compound & space group & system & method & remark & result \\
\hline
TaTiCo6 & Pmm2 & - & PBEsol & - & bulk elastic modulus 233 GPa \\
Pb₂RuTaO₆ & P4/mmm & at 15 gigapascals & HSEsol & - & magnetization M 0.1 μB per atom \\
WAlO4 & Cmmm & -0.75% biaxial strain in the (001) plane & HSE06 & - & N(E) within ~0.2 eV of EF 0.057 states/eV per atom; energy relative to the unstrained structure 1.945 meV per atom; half-trace of the in-plane stress tensor (compression negative) -4.161 GPa \\
IrMn₈ & I4/mmm & - & HSE06 & not the ground state; doubtful & N(E) within ~0.2 eV of EF 0.779 states/eV per atom \\
CaFeCoC₂ & I4̄m2 & - & PET-OMat-S (machine-learned potential) & - & mean atomic volume 12 A^3/atom \\
ZrNbVN₃ & Imm2 & (001)-plane biaxial strain: -1.6% & rSCAN & - & magnetization M 0.3 μB per atom \\
MnFe₃Pt & I4mm & - & PBEsol & - & spin polarisation near the Fermi level 1.23 %; maximum site-projected spin moment 2.997 μ_B \\
MgNi₄Zn₃ & P4/mmm & - & r2SCAN+rVV10 & - & N(E) within ~0.2 eV of EF 0.269 states/eV per atom \\